First-principles data

Na substituting for W in amorphous W₃₉Si₂₃N₃₈ (site average) was studied in DFT-r2SCAN (remark: not checked against measurements; a learned potential made the glass; only 2 sites gave a value; sites were chosen for an easy hop of the host's atom), where its ΔE‡ for the hop into a neighboring W vacancy equals 0.67 eV.
V at an W site in a-Ta₄₀W₃₅Si₂₅ (site average) was studied in RPBE on r2SCAN geometries (remark: not checked against measurements; a learned potential made the glass; the electronic state varies in some hops; only 2 sites gave a value; sites were chosen for an easy hop of the host's atom), where its ΔE‡ for the hop into a neighboring W vacancy equals 1.21 eV and its vacancy-assisted diffusion activation energy measured from the W self-diffusion value (difference of migration barriers, less the binding to the vacancy) equals -0.26 eV.
Within RPBE on r2SCAN geometries, B substituting for W in amorphous Ru₄₆W₂₈N₂₆ (site average) (remark: not checked against measurements; a learned potential made the glass; only 1 site gave a value; sites were chosen for an easy hop of the host's atom) is found to have a ΔE‡ for the hop into a neighboring W vacancy of 1.94 eV.
Within RPBE on r2SCAN geometries, Hf substituting for W in amorphous W₃₆Si₁₄N₅₀ (site average) (remark: not checked against measurements; a learned potential made the glass; sites were chosen for an easy hop of the host's atom) is found to have a ΔE‡ for the hop into a neighboring W vacancy of 1.29 eV.